Computed values

formula  case  functional  proportion of Te 5p character in the vertically ionised molecular orbital [%]  proportion of O 2p character in the vertically ionised molecular orbital [%]  RMS radius of the vertically ionized orbital [Å]
gaseous TeH(OtBu)  name: (tert-butoxo)hydridotellurium  ωB97M-V//ωB97X-D3(BJ)  89  6  1.7